DFT results

With DFT-r2SCAN, we obtain for an isolated 1.17 nm thick (010) slab of NiSi (nickel monosilicide) (Pnma) (7-atomic-layer slab, ordered O adsorption on the top side at 3.5 × 10¹⁴ atoms/cm², conduction along [100] at 300 K, site-projected within atomic spheres) a share of the ballistic conductance (layer 6 from the top, Ni/Si) of 14.2 % and a share of the ballistic conductance (layer 7 from the top, Ni/Si) of 18.6 %.

With HSE06+rVV10 on r2SCAN+rVV10 geometries, we obtain for one Ta atom on defect-free freestanding single-layer 1T-PtSe2 (remark: not checked against measurements) a barrier to pass through the sheet from where it lands of 1.35 eV.

Calculations on an O atom (bonded to 1 In, 1 Ga and 1 Zn; 3.42 Å from the defect) at interstitial H (charge -1; as H on metal; nearest metals Ga at 1.6 Å, In at 2.6 Å, Zn at 2.7 Å, In at 3.4 Å and Ga at 3.6 Å) in reduced-density amorphous InGaZnO4 (ρ = 4.75 g cm⁻³) with HSE06 on r2SCAN geometries (remark: such values missed their lab check; a learned potential made the glass; usually not the lowest form at this charge) yield a quadrupole coupling C_Q of ¹⁷O of 4.71 MHz.

With optB88-vdW//r2SCAN+rVV10, we obtain for the reaction Et2S2 → C2H5S* + C2H5S* (Et2S2 = diethyl disulfide) on clean Cu(111) (surface cell area 0.88 nm²) (remark: not checked against measurements) a reaction energy (from the separated reactants to the adsorbed products) of -2.33 eV.

With LAK on r2SCAN geometries, we obtain for an O atom (bonded to 2 In and 1 Zn; 2.95 Å from the defect) at an O vacancy holding one H (charge +1; as H on metal; the missing O was bonded to 3 In and 1 Zn; nearest metals Zn at 2.1 Å, In at 2.1 Å, In at 2.6 Å, In at 3.1 Å and In at 3.2 Å) in amorphous In-Zn-O with In:Zn = 1:2 (remark: such values missed their lab check; a learned potential made the glass) a quadrupole coupling C_Q of ¹⁷O of -3.19 MHz.

With optB88-vdW//r2SCAN+rVV10, we obtain for the reaction [C2H5O]* + Ru(EtCp)2 → EtCp* + [C2H5O]Ru(EtCp) (Ru(EtCp)2 = bis(ethylcyclopentadienyl)ruthenium) at a full inhibitor layer of ethanol (bound by EtOH + OH* → C2H5O* + H2O; 4.7 per nm²) on amorphous Ta2O5 with 4.7 OH/nm² (surface cell area 1.27 nm²) (remark: not checked against measurements; from a constrained structure, not a true saddle; one patch of a glass that a learned potential made; the products lie above the transition state; the slab has a lower form) a transition-state energy (relative to the separated reactants) of 1.86 eV.

Calculations on epsilon-Ti2N (P42/mnm) (r2SCAN structure) with LAK + Boltzmann transport with a constant mean free path (remark: not checked against measurements) yield a transverse orbital magnetoresistance Δρ/ρ (averaged over three axes, with field times mean free path at 100 T nm) of 1.2 %, a transverse orbital magnetoresistance Δρ/ρ (averaged over three axes, with field times mean free path at 1000 T nm) of 37 %, a longitudinal orbital magnetoresistance Δρ/ρ (averaged over three axes, with field times mean free path at 100 T nm) of 0.62 % and a longitudinal orbital magnetoresistance Δρ/ρ (averaged over three axes, with field times mean free path at 1000 T nm) of 20 %.

Calculations on V_PdV_Si in Pd2Si (palladium silicide) (P-62m) with DFT-PBEsol (remark: not checked against measurements; may depend on the cell's size; the crystal distorts easily, so it may depend on the cell) yield a binding energy (positive if they attract) (Si vacancy and Pd vacancy) of 0.06 eV.